Within MACE-MPA-0 (machine-learned potential), ZnCdGeSiO6 (R3) is found to have a Voigt–Reuss–Hill shear modulus of 46.08 GPa, an isotropic Young's modulus in the Voigt–Reuss–Hill (VRH) scheme of 117.0 GPa, an elastic constant C11 of 303.4 GPa, an elastic constant C12 of 119.9 GPa, an elastic constant C13 of 16.27 GPa and an elastic constant C33 of 71.64 GPa.
Within PET-OMat-S (machine-learned potential), monoclinic CsRbLu2Se4 (C2/m) is found to have a Voigt–Reuss–Hill shear modulus of 22.00 GPa and an isotropic Young's modulus in the Voigt–Reuss–Hill (VRH) scheme of 54.89 GPa.